Simulation summary

DFT-r2SCAN run on monoclinic Tl₃Cu₃Ta₂S₈ (C2, no. 5) finished: hole mass in the heaviest direction = 8.76 mₑ, holes' distance to the next band at their edge = 0.20 eV
DFT-r2SCAN run on monoclinic CaCdSi₂O₆ (C2/c, no. 15) finished: hole mass in the heaviest direction = 5.08 mₑ, holes' distance to the next band at their edge = 0.32 eV, electrons' least distance to the next band, among the states near their edge = 2.65 eV, holes' least distance to the next band, among the states near their edge = 0.08 eV, distance from the electrons' edge to the other spin's = 0.00 eV, distance from the holes' edge to the other spin's = 0.00 eV
r2SCAN+rVV10 run on BaSn2I6 (R-3m) (remark: or more) finished: hole mass in the heaviest direction = 50 mₑ